RPBE//r2SCAN+rVV10 predicts that the reaction O-H* + B2H6 → O-B2H5* + H2 (first ligand exchange) on OH-terminated α-Al2O3(0001) with a bridging-OH coverage of 15.3 per nm² (in-plane supercell area 1.37 nm²) (remark: r2SCAN+rVV10 missed its lab check on barriers; a lower path may exist; other bonds change too) has an activation barrier (largest rise from a minimum to a saddle) of 1.96 eV. ωB97M-V//r2SCAN+rVV10 gives the ligand transfer F* + WCl6 → Cl* + WFCl5, which hands Cl to a top Hf atom (originally bonded to 6 F) on HfF4(100) (1.52 nm² cell) (remark: r2SCAN+rVV10 missed its lab check on barriers) an activation barrier (from the adsorbed state) of 0.71 eV, a transition-state energy (relative to the separated reactants) of -0.27 eV and a reverse barrier (from the adsorbed products) of 0.74 eV. r2SCAN+rVV10 gives the etch step Cl(g) → Cl (on its neighbour Si), with the surface's Si-Si parted (the first reaction of Cl• near the Si-Si dimer bond of (*O)(*Si)(*SiCl)SiCl; O inserted in one of its back bonds) on Si(100)-(2×1), with one Cl on each dimer atom (1.18 nm² cell) (remark: this method missed its lab check on barriers; another bond may react more easily; no saddle was found; semilocal DFT tends to lower or remove radicals' barriers) an activation barrier (from the start of the path) of 0.00 eV. rev-vdW-DF2//r2SCAN+rVV10 predicts that the etch step (*O)SiF3 + HF(g) + NH3(g) → *OH + NH3(g) + SiF4(g) (HF breaking the last Si-O back bond, with NH3 as the proton's relay; once the site has reacted with 1 HF) on α-quartz SiO2(0001) surface with 9.7 F atoms/nm² (A_cell = 1.44 nm²) (remark: r2SCAN+rVV10 missed its lab check on barriers; a barrierless path may exist) has an activation barrier (from an intermediate) of 0.76 eV, a transition-state energy (relative to the separated reactants) of -0.31 eV, a reverse barrier (from the adsorbed products) of 0.99 eV and an overall barrier (largest rise from any state to a later one, desorption included) of 1.11 eV. RPBE//r2SCAN+rVV10 predicts that the etch step (*N)2(*NH)SiF + HF(g) → (*N)2SiF2···*NH2 (HF adding across the Si-N back bond (to *NH); biaxially strained by -2%) on β-Si3N4(0001) with surface group densities of 6.0 nm⁻² for NH2 and 6.0 nm⁻² for NH (A_cell = 1.44 nm²) (remark: r2SCAN+rVV10 missed its lab check on barriers; a lower path may exist) has an activation barrier (from the adsorbed state) of 1.71 eV. RPBE//r2SCAN+rVV10 predicts that the reaction I* + H* → HI(g) (recombinative desorption) at facing atoms of two dimer rows (Ge-I and Sn-H) on otherwise H-passivated Ge(001)-2×1 surface (in-plane supercell area 2.56 nm²) (remark: r2SCAN+rVV10 missed its lab check on barriers; a spin crossing wasn't calculated; its electronic state is in doubt; no saddle was found) has an activation barrier of 1.80 eV and an overall barrier (largest rise from any state to a later one, desorption included) of 1.87 eV. rev-vdW-DF2//r2SCAN+rVV10 gives the reaction SnH4(g) → SnH3* + H* (dissociative adsorption) at neighbouring atoms of two dimers in one row (bare Ge and bare Ge) on clean Si(001)-(2×1) surface (in-plane supercell area 2.36 nm²) (remark: r2SCAN+rVV10 missed its lab check on barriers; a barrierless path may exist; a state with two lone dangling bonds may have a lower, spin-polarized form) an activation barrier (from the adsorbed state) of 0.35 eV. HSE06-D3(BJ)//r2SCAN+rVV10 predicts that the reaction C2H4(g) → C2H4* (addition to dangling bonds; one C atom bonds to each site) at the two atoms of one dimer (bare Ge and bare Ge) on otherwise Cl-covered Ge(001)-2×1 (2.56 nm² cell) (remark: r2SCAN+rVV10 missed its lab check on barriers) has an activation barrier (from the adsorbed state) of 0.35 eV, a transition-state energy (relative to the separated reactants) of -0.77 eV and a reverse barrier of 1.02 eV. PBE0-D3(BJ) on r2SCAN+rVV10 geometries gives the reaction Si-O + H2O → Si-OH + H-O of one molecule with one Si-O bond in TiSi2O6 with an amorphous structure (at the bond giving the lowest saddle point located) (remark: barely checked against measurements; a learned potential made the glass; probably about 0.2 eV too low, to judge by coupled cluster on molecules; the search is unsure in glasses with a metal; the attacked bond doesn't fully break; includes the molecule's move from another atom, where it may react more easily) an activation barrier (from the molecule's lowest state beside the bond) of 0.99 eV. r2SCAN+rVV10 predicts that the ligand transfer O* + MoF6 → O-MoF5* + F*, which hands F to a top Mg atom (originally bonded to 5 O) on bare MgO(100) surface (1.41 nm² slab cell) (remark: not checked against measurements; a higher saddle may lie on the way; a lower path may exist; the path was followed in a higher electronic state) has an activation barrier (from the adsorbed state) of 1.62 eV and a transition-state energy (relative to the separated reactants) of -0.77 eV. r2SCAN+rVV10 predicts that the ligand transfer F* + Al(CH3)3 → CH3* + AlF(CH3)2, which hands CH3 to a top La atom (originally bonded to 9 F; already with 2 CH3 in place of as many F) on (0001)-oriented LaF3 surface (1.33 nm² slab cell) (remark: this method missed its lab check on barriers; a higher saddle may lie on the way; the barrier may be largely the molecule's release from another site) has an activation barrier (from the adsorbed state) of 1.76 eV, a transition-state energy (relative to the separated reactants) of 0.17 eV and a reverse barrier (from the adsorbed products) of 0.49 eV. RPBE//r2SCAN+rVV10 predicts that the reaction Ga(CH3)2* + H* → GaCH3* + CH4(g) (elimination from an adsorbed fragment; the group's CH3 leaves with the other site's H) at two bonded surface atoms (In-H and N-Ga(CH3)2) on otherwise uncovered (10-10) surface of InN (in-plane supercell area 1.61 nm²) (remark: not checked against measurements; a carrier lies partly on the slab's underside; the surface rearranged as it relaxed) has an activation barrier of 1.63 eV and a reverse barrier (from the adsorbed products) of 1.92 eV. r2SCAN+rVV10 predicts that the reaction Si-H + NH3 → Si-NH2 + H2 of one molecule with one Si-H bond in hydrogenated amorphous Si network (H12Si108) in which 10% of the atoms are H (bond length 1.51 Å (site chosen for a low product energy), attacked Si bonded to 1 H and 3 Si, leaving H bonded to 1 Si) (remark: barely checked against measurements; a learned potential made the glass; probably about 0.2 eV too low, to judge by coupled cluster on molecules; the highest of 2 saddles) has an activation barrier (from the molecule's lowest state beside the bond) of 0.78 eV. ωB97M-V//r2SCAN+rVV10 gives the reaction H2(g) + Cl* → H* + HCl(g) (exchange with a surface group; the molecule's H atom bonds to the surface group's Cl atom, and the rest of the molecule stays on the surface) at a surface Ga atom on otherwise uncovered (110) surface of GaSb (with an H-terminated Sb neighbour, 1.58 nm² supercell) (remark: not checked against measurements) an activation barrier (from the adsorbed state) of 1.07 eV, a transition-state energy (relative to the separated reactants) of 0.93 eV, a reverse barrier (from the adsorbed products) of 0.30 eV and an overall barrier (largest rise from any state to a later one, desorption included) of 1.24 eV.